Relaxed structures from a DFT study of interstitial H near the interface of Si3N4 on Si(001)

They can include metastable forms and reference structures, such as a clean host or a free molecule. Learned potentials proposed many of the starting structures, and made any amorphous part.

A periodic cell (H37N144Si326, charge +1), relaxed in HSE06:
507
Lattice="11.5491 11.5491 0 -11.5491 11.5491 0 0.5542 0.4135 28.1478" pbc="T T T"
Si -4.991 8.938 0.039
Si 6.558 8.944 0.038
N -4.682 15.078 0.036
N 6.867 15.08 0.035
N -0.138 5.005 0.106
N -5.005 10.626 0.122
N 6.547 10.631 0.122
N -0.138 16.554 0.112
H 0.095 5.978 0.261
H 0.095 17.527 0.266
N -7.505 15.495 0.472
N 4.045 15.493 0.47
N -7.396 11.764 0.579
N 4.154 11.767 0.574
Si -1.836 11.996 0.811
Si 9.706 12 0.807
Si -1.623 4.545 0.983
Si -1.832 8.467 0.967
Si -1.622 16.095 0.988
Si -1.833 20.018 0.968
Si 2.491 15.01 1.149
Si 2.489 3.465 1.151
Si -9.004 11.517 1.244
Si 2.547 11.517 1.24
Si 5.646 15.349 1.217
Si -5.902 15.35 1.22
Si 2.821 7.722 1.352
Si -5.907 11.406 1.418
Si 5.641 11.409 1.413
Si 2.82 19.27 1.352
Si -6.335 7.828 1.561
Si 5.215 7.831 1.56
Si -1.585 2.362 2.223
Si -1.582 13.911 2.225
Si 2.129 5.659 2.354
Si -1.775 6.384 2.374
Si 2.129 17.206 2.353
Si -1.775 17.935 2.376
Si -5.658 5.803 2.516
Si -1.915 10.199 2.489
Si 9.632 10.202 2.487
Si -5.658 17.355 2.517
Si -9.384 9.637 2.589
Si 2.167 9.639 2.587
Si -5.557 13.462 2.579
Si 5.991 13.462 2.578
Si -9.279 13.354 2.709
Si 2.272 13.353 2.708
Si -5.83 9.674 2.938
Si 5.718 9.678 2.936
Si 0.185 6.052 3.704
Si -3.514 13.707 3.729
Si 8.034 13.707 3.728
Si 0.186 17.602 3.705
Si 0.202 2.147 3.791
Si -3.67 6.048 3.776
Si 0.101 9.881 3.773
Si 0.205 13.697 3.792
Si -3.67 17.599 3.777
Si 0.099 21.431 3.773
Si 3.971 5.769 3.891
Si 3.97 17.317 3.891
Si -3.722 9.847 3.959
Si 7.826 9.848 3.959
Si -7.401 13.476 4.061
Si 4.148 13.476 4.061
Si -7.706 9.734 4.228
Si 3.843 9.735 4.227
Si -3.62 4.076 5.12
Si 0.182 4.107 5.114
Si 0.168 7.924 5.144
Si -3.619 15.625 5.12
Si 0.182 15.657 5.114
Si 0.168 19.474 5.144
Si 0.165 0.224 5.197
Si -3.694 7.884 5.245
Si 7.854 7.886 5.245
Si -3.655 11.817 5.231
Si 0.166 11.773 5.197
Si 7.894 11.818 5.231
Si 3.952 7.698 5.319
Si -7.501 15.474 5.306
Si 4.048 15.474 5.305
Si 3.952 19.246 5.32
Si -7.542 11.67 5.5
Si 4.007 11.67 5.5
Si -1.722 4.056 6.519
Si -1.721 15.605 6.519
Si 2.063 4.031 6.565
Si -5.618 7.837 6.601
Si 2.024 7.846 6.613
Si 5.931 7.838 6.601
Si -1.738 7.857 6.555
Si -1.739 11.727 6.603
Si 9.809 11.727 6.603
Si -5.528 15.579 6.563
Si 2.064 15.58 6.565
Si 6.02 15.579 6.563
Si -1.739 19.407 6.556
Si 2.023 19.395 6.614
Si -5.535 11.733 6.689
Si 6.014 11.734 6.69
Si -9.536 11.752 6.69
Si 2.014 11.752 6.691
Si -1.739 2.149 7.919
Si -1.737 5.947 7.938
Si -1.738 13.698 7.919
Si -1.737 17.496 7.938
Si 2.038 2.154 7.987
Si -5.581 5.93 7.961
Si 2.055 5.933 7.96
Si 5.968 5.931 7.96
Si -9.482 9.767 7.975
Si -5.577 9.753 7.976
Si -1.743 9.767 7.953
Si 2.068 9.767 7.975
Si 5.972 9.755 7.977
Si 9.806 9.767 7.953
Si -5.572 13.696 7.982
Si 2.038 13.703 7.988
Si 5.976 13.696 7.983
Si 2.054 17.482 7.961
Si 0.136 2.149 9.348
Si -3.662 5.947 9.312
Si 0.163 5.932 9.336
Si 4.009 5.957 9.285
Si -3.664 9.737 9.34
Si 7.885 9.739 9.341
Si -7.531 9.772 9.305
Si 4.018 9.774 9.306
Si -7.542 13.703 9.295
Si -3.641 13.699 9.317
Si 0.136 13.699 9.349
Si 4.007 13.704 9.296
Si 7.908 13.7 9.318
Si -3.662 17.498 9.313
Si 0.161 17.481 9.337
Si 4.008 17.506 9.286
Si 0.168 9.744 9.351
Si 0.167 21.293 9.352
Si -7.533 11.733 10.593
Si -3.658 11.732 10.601
Si 0.167 11.723 10.624
Si 4.015 11.734 10.595
Si 7.89 11.733 10.603
Si 11.714 11.724 10.625
Si -3.67 4.066 10.715
Si 0.165 4.061 10.74
Si 3.998 4.071 10.679
Si -3.678 7.817 10.739
Si 0.177 7.817 10.745
Si 4.015 7.846 10.698
Si 7.872 7.82 10.74
Si -3.669 15.616 10.714
Si 0.165 15.61 10.74
Si 3.997 15.62 10.681
Si 0.176 19.366 10.746
Si 4.013 19.395 10.7
Si -5.6 11.769 11.918
Si 5.948 11.772 11.921
Si -1.751 11.67 11.962
Si 9.797 11.672 11.965
Si -9.447 11.752 11.953
Si 2.102 11.755 11.956
Si -5.635 15.635 12.04
Si 5.913 15.635 12.041
Si -1.752 4.073 12.088
Si 2.109 4.08 12.092
Si -5.632 7.826 12.098
Si -1.753 7.784 12.106
Si 2.119 7.831 12.118
Si 5.918 7.831 12.098
Si -1.753 15.622 12.089
Si 2.108 15.629 12.093
Si -1.753 19.336 12.108
Si 2.117 19.378 12.12
Si 2.143 2.102 13.346
Si -5.57 9.868 13.273
Si 2.075 9.856 13.327
Si 5.978 9.871 13.276
Si -1.739 13.607 13.259
Si 9.806 13.61 13.262
Si -5.664 13.674 13.306
Si 5.882 13.676 13.31
Si 2.072 21.404 13.327
Si -1.753 9.758 13.352
Si 9.796 9.762 13.356
Si 2.144 13.654 13.35
Si -1.749 5.918 13.59
Si 2.136 5.93 13.596
Si 5.883 5.913 13.556
Si -1.748 17.469 13.591
Si 2.136 17.478 13.6
Si 5.881 17.461 13.559
Si -3.691 13.565 14.517
Si 7.854 13.575 14.523
Si 0.178 2.023 14.588
Si -7.502 10.012 14.563
Si 4.047 10.023 14.567
Si 0.177 13.576 14.591
Si -3.685 9.735 14.675
Si 7.863 9.742 14.677
Si 0.159 9.779 14.709
Si 0.16 21.331 14.714
Si -7.523 13.735 14.778
Si 4.024 13.744 14.786
Si -3.737 5.845 14.918
Si -3.738 17.402 14.918
Si 0.21 5.925 14.982
Si 0.209 17.474 14.986
Si 4.025 5.93 15.102
Si 4.022 17.469 15.108
Si -3.691 11.72 15.915
Si 7.848 11.728 15.917
Si -7.437 8.213 15.968
Si 4.11 8.221 15.969
Si 0.1 11.726 16.013
Si 11.645 11.731 16.02
Si 0.163 3.79 16.09
Si -3.777 7.865 16.146
Si 7.769 7.872 16.149
Si -7.537 11.822 16.113
Si 4.014 11.832 16.121
Si -3.669 15.286 16.061
Si 0.167 15.34 16.1
Si 7.862 15.29 16.077
Si 0.284 7.979 16.241
Si 0.285 19.53 16.243
Si -7.56 15.357 16.547
Si 3.995 15.356 16.568
H -1.931 9.808 17.129
H 9.612 9.811 17.128
Si -1.756 3.151 17.279
Si -1.807 8.316 17.303
Si -1.856 12.221 17.276
Si 9.684 12.232 17.275
Si -1.753 14.688 17.284
Si -1.808 19.869 17.304
Si 2.346 8.685 17.388
Si -5.519 11.683 17.362
Si 6.029 11.714 17.38
Si -9.551 11.787 17.394
Si 1.995 11.79 17.394
Si 2.352 20.227 17.391
Si -5.648 8.519 17.456
Si 5.899 8.544 17.453
Si -5.374 14.766 17.607
Si 6.167 14.768 17.645
Si 1.807 3.316 17.72
Si 1.812 14.859 17.729
N -5.463 10.125 18.163
N 6.087 10.144 18.16
N -9.432 10.249 18.253
N 2.112 10.249 18.251
N 1.664 1.648 18.487
N 2.764 7.436 18.542
N -5.283 13.087 18.455
N 6.279 13.107 18.455
N 1.631 13.192 18.474
N 2.769 18.983 18.544
N -5.902 7.377 18.74
N 5.634 7.405 18.741
H -5.177 6.669 18.807
N -1.742 3.991 18.87
N 1.334 4.527 18.935
H 6.424 6.802 18.932
H 0.036 7.206 18.898
H -4.703 10.086 18.851
H 6.828 10.105 18.868
N -1.754 15.519 18.887
N -4.889 15.887 18.914
N 6.65 15.885 18.944
N 1.334 16.07 18.941
H 0.035 18.748 18.883
N 4.008 5.101 19.413
Si 4.167 6.846 19.398
N -0.399 9.878 19.439
Si -1.597 11.144 19.39
Si 9.939 11.151 19.384
N 4.016 16.647 19.432
Si 4.173 18.381 19.407
N -0.406 21.436 19.428
Si 1.357 7.349 19.542
Si 1.356 18.884 19.531
Si -1.712 8.709 19.612
Si -1.716 20.264 19.613
Si -3.322 4.066 19.669
Si -3.323 15.631 19.672
Si -0.222 4.241 19.754
Si 1.262 10.153 19.788
Si -0.216 15.788 19.759
Si 1.253 21.695 19.78
Si 0.789 1.365 20.038
Si 0.8 12.914 20.04
N -2.778 10.076 20.119
N 8.769 10.076 20.12
H -7.367 13.885 20.14
Si -6.161 15.907 20.119
N -0.858 12.408 20.214
N 10.685 12.416 20.205
Si -5.106 13.194 20.186
Si 6.417 13.247 20.214
Si 5.371 15.852 20.187
Si 2.453 4.907 20.255
Si 2.471 16.445 20.261
H -1.467 13.189 20.419
H 10.066 13.193 20.404
N 1.639 20.281 20.545
N 1.661 8.739 20.55
N -6.531 14.229 20.613
N -3.823 14.22 20.649
N 7.827 14.176 20.613
N 0.516 2.922 20.652
N 5.107 14.259 20.704
N 0.505 14.468 20.655
N 1.746 6.342 20.819
N -9.939 11.536 20.797
N 1.611 11.538 20.8
N 1.735 17.881 20.812
H -7.54 10.217 20.888
H 4.018 10.27 20.877
N -2.237 7.763 20.988
H -5.39 8.693 21.018
H 6.154 8.704 21.016
N -2.241 19.314 20.986
N -3.147 5.05 21.083
N -3.163 16.611 21.088
N 4.164 7.139 21.181
N 4.149 18.717 21.181
N -0.592 5.058 21.266
N -0.606 16.605 21.267
Si 2.594 7.724 21.534
N -5.567 12.134 21.503
N 5.998 12.122 21.505
Si 2.571 19.263 21.528
H -5.025 5.79 21.6
Si -3.17 9.22 21.599
Si 8.368 9.226 21.599
N -5.782 16.572 21.648
Si -1.946 6.149 21.685
N -4.902 9.242 21.722
N 6.642 9.239 21.73
N 5.783 16.656 21.66
H -4.983 17.195 21.653
Si -1.942 17.709 21.689
N 3.092 4.354 21.784
N 3.091 15.926 21.808
N -7.54 10.408 21.889
N 4.004 10.403 21.888
Si -0.296 3.48 22.039
Si -0.302 15.027 22.04
Si 8.312 15.138 21.99
Si -3.248 15.158 22.009
Si 4.284 5.675 22.2
Si -8.896 11.46 22.225
Si 2.665 11.477 22.23
Si -6.649 13.3 22.238
Si 4.892 13.348 22.16
Si 4.285 17.249 22.208
Si -5.835 10.561 22.306
Si 5.716 10.585 22.294
N -8.357 13.124 22.336
N -1.758 2.765 22.371
N 3.177 13.128 22.362
N -1.778 14.312 22.352
H 0.059 8.743 22.488
H 0.05 20.285 22.478
Si 2.504 3.108 22.831
H -0.518 11.566 22.81
H 11.023 11.575 22.811
Si 2.507 14.659 22.831
N -0.23 7.952 23.05
N -0.239 19.5 23.047
N 2.425 8.074 23.119
N 2.41 19.631 23.112
N 0.83 3.035 23.211
N -2.564 9.54 23.229
N 8.981 9.544 23.229
N 0.821 14.595 23.212
N -2.26 6.418 23.416
N -2.265 17.971 23.419
N -3.541 15.361 23.71
N 8.011 15.356 23.699
Si -1.72 8.08 23.828
N -9.449 10.847 23.797
N 2.099 10.84 23.8
N -0.652 11.532 23.817
N 10.894 11.53 23.819
N -6.085 13.581 23.837
N 5.444 13.578 23.818
Si -1.726 19.637 23.83
N 4.235 5.923 23.901
Si 1.119 7.423 23.938
N -3.316 12.489 23.863
N 8.23 12.494 23.867
Si -2.43 13.959 23.895
Si 9.116 13.961 23.9
N 4.222 17.492 23.914
Si 1.11 18.976 23.939
N -5.486 10.822 24.006
N 6.067 10.821 24.004
N 1.379 5.78 24.093
N 1.368 17.337 24.107
H 4.444 7.939 24.227
Si -2.306 11.074 24.187
Si 9.232 11.081 24.188
Si 2.672 9.253 24.316
H 4.427 19.469 24.253
Si 2.667 20.801 24.312
N 3.098 3.515 24.362
Si 6.594 12.429 24.45
N 3.08 15.07 24.374
Si -3.151 5.322 24.479
H 0.623 5.268 24.538
Si -4.934 12.415 24.472
Si -3.146 16.88 24.49
H 0.612 16.825 24.55
Si 2.842 5.191 24.748
N -7.246 8.832 24.68
N 4.306 8.83 24.69
Si 0.445 2.744 24.84
Si 0.808 11.544 24.776
Si 0.452 14.299 24.84
Si 2.836 16.744 24.752
Si 0.802 23.094 24.776
N -4.504 6.286 24.889
N -4.503 17.839 24.894
Si 5.497 5.637 25.024
Si 5.494 17.182 25.018
N -1.258 2.522 25.064
N -1.258 14.079 25.055
Si -7.081 14.341 25.092
Si 4.465 14.334 25.07
N 1.407 8.438 25.321
Si -5.983 9.759 25.295
Si 5.567 9.771 25.288
N 1.404 19.996 25.318
N 1.307 1.487 25.531
N -1.448 8.402 25.549
N 1.3 13.036 25.534
N -1.448 19.953 25.55
N -6.312 15.686 25.796
N 5.23 15.683 25.789
N 0.409 4.084 25.9
N -2.745 10.831 25.855
N 8.807 10.832 25.858
N 0.407 15.632 25.909
N -2.427 4.886 26.011
N -2.425 16.439 26.016
N 0.346 10.717 26.146
N 0.347 22.27 26.148
N -4.967 12.55 26.2
N 6.578 12.551 26.191
Si -1.234 3.726 26.25
N -4.566 8.831 26.279
N 6.986 8.834 26.283
Si 0.116 9.043 26.258
N -7.617 13.264 26.317
N 3.929 13.268 26.314
Si -1.234 15.275 26.251
Si 0.113 20.596 26.258
Si -4.777 7.064 26.444
Si 6.771 7.071 26.449
Si -2.728 9.219 26.355
Si 8.821 9.223 26.358
N 2.822 5.326 26.484
N -6.794 10.569 26.523
N 4.757 10.571 26.524
N 2.818 16.882 26.492
N 5.193 6.515 26.562
N 5.195 18.06 26.563
Si -9.237 13.259 26.949
Si 2.314 13.261 26.945
H -7.508 10.029 26.99
H 4.046 10.028 26.992
Si -3.542 11.925 27.048
Si 8 11.932 27.038
Si -6.505 12.167 27.013
Si 5.042 12.173 27.004
Si 4.445 5.061 27.078
Si 4.444 16.605 27.073
Si 1.425 4.564 27.164
Si 1.426 16.114 27.17
H -1.287 3.241 27.63
H -1.303 14.783 27.628
Si -2.962 5.08 27.681
N -3.756 6.58 27.691
Si -2.961 16.63 27.687
N -3.76 18.128 27.695
Si 0.449 11.075 27.827
Si 0.445 22.626 27.829
N 2.076 3.177 27.939
N -2.512 12.861 27.913
N 9.033 12.867 27.907
N 2.074 14.725 27.942
N 0.049 9.252 28.021
N -9.515 11.882 28.002
N 2.035 11.882 28
N 0.047 20.804 28.021
H -3.163 7.311 28.07
H 2.997 8.318 28.07
N -2.709 8.995 28.061
N 8.84 8.994 28.064
H -3.788 14.526 28.135
H 7.759 14.526 28.13
H -3.169 18.861 28.076
H 2.997 19.87 28.07
